Within r²SCAN, PtSb2 (Pnnm) is found to have an avg. Bader vol. (Pt) of 23.2 Å3 and an avg. Bader vol. (Sb) of 24.1 Å3.
AgBaCl6Mg (C2) was studied in r²SCAN+rVV10, where its energy separation to the next valence band of the same spin equals 0.12 eV.
Within r²SCAN, Rh2Ta9S6 (P-62m) is found to have an average interband dielectric loss factor ε″ over the 800–2500 nm band of 26.
Ir2La2Ni (Immm) was studied in r²SCAN, where its atomic volume equals 21.0 Å³/atom.
Ti3NbGe2C2 (P3m1) was studied in r²SCAN, where its main component V_zz of the EFG tensor at Nb equals 1.04 ×10²¹ V/m², its niobium electric field gradient (EFG) asymmetry parameter equals 0.00, its absolute value of eQV_zz/h at the niobium nucleus equals 8.08 MHz and its highest-frequency Nb NQR line equals 1.35 MHz.
Within r²SCAN+rVV10, C26H30N2NiO4P2S4 (P-1) is found to have a spin splitting between the valence band edges of 0.56 eV and an E_CBM(opposite spin) − E_CBM of 0.32 eV.
NbGaGe (Cmcm) was studied in r²SCAN (remark: metallic, and in good metals electrons carry most of the heat), where its ratio of bulk modulus to shear modulus equals 1.52, its v_l equals 5.84 km s⁻¹, its sound velocity v_T (shear mode) equals 3.46 km s⁻¹, its mean acoustic wave velocity equals 3.83 km s⁻¹, its characteristic Debye temperature Θ equals 450 K and its κ_min equals 1.1 W/(m·K).
F6LiNaNi2 (R3) was studied in r²SCAN+U, where its net magnetic moment μ equals 0.00 μ_B/atom.